Simulation summary

| crystal | symmetry | system | method | remark | ΔH<sub>f</sub> [eV per atom] | expt. |
|---|---|---|---|---|---|---|
| SiSb<sub>3</sub> | R-3m | - | HSE | doubtful: it includes the strain energy of another functional's geometry | 0.2 | - |
| InGa6As7 | R3m | - | HSE | - | -0.4 | - |
| Pb<sub>6</sub>S<sub>5</sub>Se | C2/m | - | SevenNet-l3i5 (machine-learned potential) | - | -0.5 | - |
| Mg2AuCu3 | R-3m | - | PET-OMat-S (machine-learned potential) | - | -0.2 | - |
| La3RuPb | Pm-3m | - | GGA-PBEsol | - | -0.4 | - |
| Cu<sub>3</sub>Pt<sub>2</sub>Ni | P3m1 | - | r²SCAN | - | 0.0 | - |
| GaBN<sub>2</sub> | P-4m2 | - | PET-MAD-S 1.6+D3(BJ) (machine-learned potential) | - | -0.7 | - |
| HfPdCuIn | F-43m | - | vdW-DF3-opt2 | - | -0.5 | - |
| Au<sub>2</sub>AgCu<sub>2</sub>In<sub>2</sub> | C2/m | - | r²SCAN | - | -0.1 | - |
| Ca<sub>2</sub>Pb | Pnma | - | r²SCAN | - | -0.7 | formation enthalpy -212 kJ/mol, or -0.733 eV/atom (298 K) |
| triclinic CaGe<sub>2</sub>O<sub>5</sub> | - | - | SCAN | doubtful: it includes the strain energy of another functional's geometry | -2.3 | - |
| In5GaSb6 | C222 | - | GGA-PBEsol | - | -0.1 | - |
| In<sub>8</sub>P<sub>3</sub>Sb<sub>5</sub> | P3m1 | - | BEEF-vdW | - | -0.1 | - |
| Ba<sub>2</sub>HfTaO<sub>6</sub> | P4/mmm | - | MACE-MPA-0 (machine-learned potential) | - | -3.2 | - |
| Mg<sub>4</sub>PdAu<sub>2</sub> | R-3m | - | GGA-PBEsol | - | -0.6 | - |
| EuPt<sub>5</sub> | P6/mmm | - | GGA-PBEsol | - | -0.6 | - |
| Al<sub>6</sub>BAs<sub>7</sub> | R3m | - | GGA-PBEsol | - | -0.3 | - |
| Mg<sub>5</sub>Sc<sub>3</sub> | I4/mmm | - | GGA-PBEsol | - | 0.0 | - |
| MgGaAlSe<sub>2</sub>TeS | P1 | P1 ordered phase, 67% dissimilar pairs | mBEEF | doubtful: it includes the strain energy of another functional's geometry | -0.9 | - |
| SrCaCoMoO<sub>6</sub> | P4/n | - | GGA-PBEsol | - | -2.3 | - |
| Ba<sub>2</sub>SnSe<sub>2</sub>S<sub>2</sub> | P2<sub>1</sub>/m | - | HSE | - | -1.5 | - |
| Ba<sub>3</sub>PbW<sub>2</sub>O<sub>6</sub>F<sub>8</sub> | P1 | - | DFT-LDA | doubtful: it includes the strain energy of another functional's geometry | -3.3 | - |
| ZrTiSe4 | P2/m | - | vdW-DF-C09 | doubtful: it includes the strain energy of another functional's geometry | -1.3 | - |
| ScBr<sub>2</sub>I | P6<sub>3</sub>/mmc | - | HSE | doubtful: it includes the strain energy of another functional's geometry | -1.2 | - |
| Lu<sub>3</sub>Si<sub>5</sub>N<sub>9</sub>O | Pbcm | - | SevenNet-0 (machine-learned potential) | - | -1.6 | - |
| NbSiC<sub>2</sub> | R3m | - | PET-OMat-S (machine-learned potential) | - | 0.1 | - |
| RbK2P | P4/mmm | P4/mmm order with 67% unlike pairs | GGA-PBEsol | - | 0.0 | - |
| Ga<sub>7</sub>NP<sub>6</sub> | R3m | - | r²SCAN | - | -0.4 | - |
| NbMoRu<sub>2</sub>Co<sub>4</sub> | Cmmm | - | SevenNet-0 (machine-learned potential) | - | -0.1 | - |
| Hf2Fe6B | Fm-3m | - | vdW-DF2 | - | -0.2 | - |
| Pb<sub>2</sub>SnCdTe<sub>4</sub> | R3m | R3m ordered phase, 30% dissimilar pairs | r²SCAN | - | -0.4 | - |
| CuInSi2O6 | R3 | - | SCAN+rVV10 | doubtful: it includes the strain energy of another functional's geometry | -2.3 | - |